PBEsol on HSE06 geometries predicts that Os incorporated on the Al sublattice in w-aluminum nitride (charge +3, spin 1, about C3v symmetry, nucleus: Al with 4 N at 1.86 to 2.01 Å, 3.23 Å from the atom with the most spin, mean of 3 alike) (remark: the isotropic part lacks core polarization) has a ²⁷Al isotropic hyperfine coupling constant of 3.69 MHz and a ²⁷Al anisotropic hyperfine constant b (A∥ = a + 2b) of 1.75 MHz.

r²SCAN on HSE06 geometries gives Mg incorporated on the Al sublattice adjacent to N incorporated on the O sublattice in corundum (aluminum oxide) (charge -1, spin 1/2, about C1 symmetry, nucleus: Al with 1 N at 1.86 Å and 5 O at 1.86 to 2.01 Å, 1.86 Å from the atom with the most spin) (remark: the isotropic part lacks core polarization) a ²⁷Al isotropic hyperfine coupling constant of -35.1 MHz and a ²⁷Al anisotropic hyperfine constant b (A∥ = a + 2b) of 0.44 MHz.